Simulation summary

According to SevenNet-l3i5 (machine-learned potential), a Bi-for-Ge substitution (next to 3 Ge and 1 Si) in GeSi3 (#6) (1 in every 8 substituted) has a substitution energy of 1.31 eV.
According to DFT-PBEsol, Y3MnAl3SiGe (#174) has a density of states within about 0.4 eV of the Fermi level of 0.514 states/eV per atom, a spin polarisation near the Fermi level of -47.05 %, a largest spin moment on one atom of 1.997 μB, a magnetocrystalline anisotropy (positive for an easy axis) of -0.033 meV/atom, a magnetocrystalline anisotropy per volume (positive for an easy axis) of -0.277 MJ/m³ and an orbital moment of the most magnetic element of 0.043 μB.
At the DFT-r2SCAN level, a (110)-oriented surface of Ta5VMo4 (#123) (d_slab = 4.5 Å) shows a mean distance to the nearest neighbour of 2.600 Å, a distance between the film's outermost nuclei of 2.164 Å and a shortest distance between two atoms of 2.512 Å.
According to DFT-r2SCAN, Cr8Rh (I4/mmm) (remark: doubtful: a missing or small moment may come from starting with too little spin, or none) has a formation energy of 0.29 eV/atom.